Calculated properties

DFT (PBE) gives CoAgAl [I4mm] (under uniaxial strain of -1.6% in the [001] direction) (remark: doubtful) a near-Fermi-level density of states (DOS, window half-width ≈ 0.2 eV) of 0.488 states/eV per atom.
DFT (PBE) predicts that In2CS [P3m1] (under biaxial strain of -1% in the (0001) plane) has a ΔE vs. the undeformed cell of 2.433 meV per atom and a mean in-plane normal stress in the tension-positive convention of -1.745 GPa.
DFT-LDA predicts that scacchite (MnCl2) [R-3m] (remark: not the ground state) has a minimum optical phonon frequency ω_min at the Γ point (imaginary modes negative) of 150.3 cm-1.
PET-OMat-S (machine-learned potential) predicts that Nb2RhGa [Pmmm] has a minimum optical phonon frequency ω_min at the Γ point (imaginary modes negative) of 94.53 cm-1.